Compound & Symmetry & System & Functional & Remark & Result \\
\hline
ScSbSe$_3$ & P2$_1$/m & +1% [100] uniaxial strain & DFT-LDA & - & E(ε) − E(0) 0.606 meV per atom; longitudinal stress in uniaxial tension (+) or compression (−) 0.776 GPa \\
YGaN2 & P-4m2 & -0.5% uniaxial strain along [100] & DFT (PBEsol) & - & E(ε) − E(0) 0.199 meV per atom; longitudinal stress in uniaxial tension (+) or compression (−) -0.724 GPa \\
Al$_3$In$_4$As$_2$Sb$_5$ & R3m & +3% [0001] uniaxial strain & BEEF-vdW & - & E(ε) − E(0) 6.623 meV per atom; longitudinal stress in uniaxial tension (+) or compression (−) 2.180 GPa \\
wurtzite ZnO & P63mc & +1% uniaxial strain along [1-100], other dimensions held & optB88-vdW & - & E(ε) − E(0) 0.743 meV per atom; longitudinal stress in uniaxial tension (+) or compression (−) 1.856 GPa \\
Rb2Sc2F4Br3Cl & I4mm & -3% biaxial strain in the (001) plane & MACE-MPA-0 (machine-learned potential) & - & E(ε) − E(0) 19.68 meV per atom; mean in-plane stress (negative in compression) -4.400 GPa \\
K2MgH3F & Immm & +2% biaxial strain in the (001) plane, other dimensions held & DFT (PBEsol) & - & E(ε) − E(0) 2.873 meV per atom; mean in-plane stress (negative in compression) 1.422 GPa \\
ZnMgTe$_2$ & P-4m2 & -2.25% biaxial strain parallel to (001), zero out-of-plane strain & DFT-LDA & - & E(ε) − E(0) 9.733 meV per atom; mean in-plane stress (negative in compression) -2.427 GPa \\
orthorhombic ZnSiN2 & Pna21 & +0.5% biaxial strain in the (001) plane & DFT (PBEsol) & - & E(ε) − E(0) 0.729 meV per atom; mean in-plane stress (negative in compression) 2.259 GPa \\
Cu$_2$PS$_4$ & I-42m & (001) biaxial strain, ε = +2.4% & SevenNet-l3i5 (machine-learned potential) & - & E(ε) − E(0) 1.739 meV per atom; mean in-plane stress (negative in compression) 0.620 GPa \\
B1 InN & - & ε = +1% along [111], all other strain components zero & r²SCAN+rVV10 & - & E(ε) − E(0) 1.241 meV per atom; longitudinal stress in uniaxial tension (+) or compression (−) 3.597 GPa \\
scheelite VLuO$_4$ & - & (110) biaxial strain, ε = -0.5% & DFT (PBEsol) & - & E(ε) − E(0) 0.393 meV per atom; mean in-plane stress (negative in compression) -1.114 GPa \\
Nb$_2$Ba$_2$O$_7$ & C2/m & +3% [010] uniaxial strain & DFT-LDA & - & E(ε) − E(0) 0.632 meV per atom; longitudinal stress in uniaxial tension (+) or compression (−) 0.331 GPa \\
HgF$_2$ & Pnma & +2% [100] uniaxial strain & DFT (PBEsol) & - & E(ε) − E(0) 0.873 meV per atom; longitudinal stress in uniaxial tension (+) or compression (−) 1.044 GPa \\
Au$_4$Nb & I4/m & -2.4% [001] uniaxial strain & PET-OMat-S (machine-learned potential) & - & E(ε) − E(0) 1.383 meV per atom; longitudinal stress in uniaxial tension (+) or compression (−) -0.840 GPa \\
RbO$_2$Cl & Cmcm & (001) biaxial strain, ε = -0.5% & r2SCAN meta-GGA & - & E(ε) − E(0) 0.135 meV per atom; mean in-plane stress (negative in compression) -0.218 GPa \\
Sn$_3$TiS$_3$Se$_5$ & P3m1 & +1.6% [1-100] uniaxial strain & optPBE-vdW & - & E(ε) − E(0) 1.555 meV per atom; longitudinal stress in uniaxial tension (+) or compression (−) 1.377 GPa \\
wurtzite AlN & P63mc & +3.38% shear strain between [0001] and [11-20] & BEEF-vdW & - & E(ε) − E(0) 4.368 meV per atom; tangential stress 3.886 GPa \\
InGaTe2 & I4/mcm & -1.5% uniaxial strain along [100] & HSE06 hybrid DFT & - & E(ε) − E(0) 0.697 meV per atom; longitudinal stress in uniaxial tension (+) or compression (−) -0.476 GPa \\
Al4CO4 & Cmc21 & +1% uniaxial strain along [010] & r2SCAN meta-GGA & - & E(ε) − E(0) 0.506 meV per atom; longitudinal stress in uniaxial tension (+) or compression (−) 1.318 GPa \\
Al$_5$GaPAs$_5$ & P3m1 & (0001) biaxial strain, ε = -2.4% & r2SCAN meta-GGA & - & E(ε) − E(0) 15.31 meV per atom; mean in-plane stress (negative in compression) -4.711 GPa \\
Al$_2$InP$_3$ & I-4m2 & (001) biaxial strain, ε = -1% & MS-B86bl & - & E(ε) − E(0) 1.708 meV per atom; mean in-plane stress (negative in compression) -1.287 GPa \\
SC16 GaAs & - & (111) biaxial strain, ε = +2.25% & bond-order (force field) & - & E(ε) − E(0) -1.859 meV per atom; mean in-plane stress (negative in compression) 1.476 GPa \\
Al3PAs2 & I-4m2 & +2% biaxial strain in the (001) plane, other dimensions held & TPSS & - & E(ε) − E(0) 8.992 meV per atom; mean in-plane stress (negative in compression) 3.145 GPa \\
In$_2$Ba$_3$O$_6$ & I4/mmm & +2% [110] uniaxial strain & DFT (PBEsol) & - & E(ε) − E(0) 3.257 meV per atom; longitudinal stress in uniaxial tension (+) or compression (−) 3.047 GPa \\
PdSrO$_3$ & C2/m & (010) biaxial strain, ε = +2% & PET-OMAD-S (machine-learned potential) & - & E(ε) − E(0) 7.174 meV per atom; mean in-plane stress (negative in compression) 4.154 GPa \\
GaInSSe & R3m & (0001) biaxial strain, ε = -1% & r²SCAN+D3(BJ) & - & E(ε) − E(0) 1.858 meV per atom; mean in-plane stress (negative in compression) -1.140 GPa \\
SnB2TiS6 & R-3 & +1% biaxial strain in the (0001) plane, other dimensions held & TM & - & E(ε) − E(0) 1.851 meV per atom; mean in-plane stress (negative in compression) 1.613 GPa \\
Ru$_4$Sr$_2$Ge$_2$AsP & Amm2 & (100) biaxial strain, ε = -2% & MACE-MPA-0 (machine-learned potential) & - & E(ε) − E(0) 8.352 meV per atom; mean in-plane stress (negative in compression) -3.580 GPa \\
RbCs$_2$AsF$_6$ & Fm-3m & +1.6% [110] uniaxial strain & mBEEF & - & E(ε) − E(0) 0.445 meV per atom; longitudinal stress in uniaxial tension (+) or compression (−) 0.462 GPa \\
In$_2$ScYN$_4$ & C2/m & (001) biaxial strain, ε = -2.4% & r2SCAN meta-GGA & - & E(ε) − E(0) 16.74 meV per atom; mean in-plane stress (negative in compression) -9.246 GPa \\
Zn$_2$CdMgO$_4$ & I-4m2 & (001) biaxial strain, ε = +1% & DFT (PBEsol) & - & E(ε) − E(0) 1.089 meV per atom; mean in-plane stress (negative in compression) 2.047 GPa \\
alpha-Bi$_2$O$_3$ & P2$_1$/c & +1.6% biaxial strain parallel to (001), zero out-of-plane strain & CHGNet 0.3.0+D3(BJ) (machine-learned potential) & doubtful: it relaxed to a cell whose proportions differ from the given one's by over 8% & E(ε) − E(0) 2.990 meV per atom; mean in-plane stress (negative in compression) 1.754 GPa \\